{"compound": "an O vacancy in amorphous In-Ga-Sn-Zn oxide (In:Ga:Sn:Zn = 2:1:1:2)", "method": "HSE06", "remark": "a learned potential made the glass; not checked against measurements; the RPA puts such levels lower in energy; some of its traps are shallow in r2SCAN, and may ionise in a larger cell", "σ of ε(+2/0) over sites [eV]": 0.35, "transition energy E(+2/0), standard deviation over sites, after any downhill jump in each charge state [eV]": 0.30, "σ[ε(+2/0)] over sites, both charges kept on one site [eV]": 0.40}
{"compound": "O vacancy with two H inside, in amorphous GaZnO (cation ratio Ga:Zn = 1:5)", "method": "HSE06", "remark": "a learned potential made the glass; not checked against measurements; the RPA puts such levels lower in energy", "σ of ε(+2/0) over sites [eV]": 0.32, "transition energy E(+2/0), standard deviation over sites, after any downhill jump in each charge state [eV]": 0.32}
{"compound": "an O vacancy in amorphous Sn-Zn oxide (Sn:Zn = 1:2)", "method": "DD-PBE0", "remark": "a learned potential made the glass; not checked against measurements; some of its traps are shallow in r2SCAN, and may ionise in a larger cell", "σ of ε(+2/0) over sites [eV]": 0.45, "transition energy E(+2/0), standard deviation over sites, after any downhill jump in each charge state [eV]": 0.44, "σ[ε(+2/0)] over sites, both charges kept on one site [eV]": 0.31}
{"compound": "interstitial H in amorphous In-Al-O with an In/Al atomic ratio of 2/1", "method": "DD-PBE0", "remark": "a learned potential made the glass; not checked against measurements", "σ[ε(+1/-1)] over sites (q = -1: hydride only) [eV]": 0.17}